Simulation summary

Crystal & Symmetry & System & Method & Remark & Result & observed \\
\hline
IrAsTe & P21/c & - & LAK & - & calculated width of the largest electronic gap close to EF 0.408 eV; calculated energy gap between occupied and unoccupied states 0.408 eV & - \\
Zn3Ga2Ge3N8 & P-4 & - & DSH & - & calculated width of the largest electronic gap close to EF 3.171 eV; calculated energy gap between occupied and unoccupied states 3.171 eV & - \\
Zn2Hg3Cd3Se8 & Cmm2, no. 35 & neutral Se vacancy (next to 3 Hg and 1 Zn), 32-atom cell & GW (G0W0@r²SCAN) & - & calculated width of the largest electronic gap close to EF 1.186 eV; calculated energy gap between occupied and unoccupied states 1.186 eV & - \\
HfSiC2 & P63mc, no. 186 & Sn replacing Si (site 2 of 2), 1 in 12 & r²SCAN & - & calculated width of the largest electronic gap close to EF 1.239 eV; calculated energy gap between occupied and unoccupied states 1.239 eV & - \\
mullite-type Fe4Bi2O9 & - & S replacing O (site 3 of 4), 1 in 18 & HSE12s & not the ground state & calculated width of the largest electronic gap close to EF 3.053 eV; calculated energy gap between occupied and unoccupied states 3.053 eV; total magnetic moment per cell 40 μ_B; largest local magnetic moment (spin contribution) 4.285 μ_B & undoped Fe4Bi2O9 (Pbam): band gap 2.1 eV (approximate value) \\
BaTiNiP2 & I-4m2 & neutral Ti-on-Ni antisite, 25-atom cell & SOGGA11-X & doubtful & calculated width of the largest electronic gap close to EF 0.637 eV; calculated energy gap between occupied and unoccupied states 0.000 eV & - \\
orthorhombic SiAs2 & Pbam, no. 55 & - & r²SCAN-L & - & calculated width of the largest electronic gap close to EF 1.093 eV; calculated energy gap between occupied and unoccupied states 1.093 eV & - \\
Li2SiO3 & Cmc21 & B substituting for Si, 1 in 6 & HSE & - & calculated width of the largest electronic gap close to EF 4.809 eV; calculated energy gap between occupied and unoccupied states 2.457 eV; total magnetic moment per cell 1 μ_B; largest local magnetic moment (spin contribution) 0.420 μ_B & - \\
Li2MnSiO4 & Pmn21 & - & r²SCAN+rVV10 & - & calculated width of the largest electronic gap close to EF 2.762 eV; calculated energy gap between occupied and unoccupied states 2.762 eV & - \\
MgC2 & P42/mnm, no. 136 & Se replacing Mg, 1 in 16 & r²SCAN & - & calculated width of the largest electronic gap close to EF 1.784 eV; calculated energy gap between occupied and unoccupied states 1.784 eV & - \\
Al5GaAs3Sb3 & Pm, no. 6 & - & HSE & - & calculated width of the largest electronic gap close to EF 1.434 eV; calculated energy gap between occupied and unoccupied states 1.434 eV & - \\
RhCs2F4Cl2 & I4/mmm, no. 139 & - & HISS & doubtful & calculated width of the largest electronic gap close to EF 3.064 eV & - \\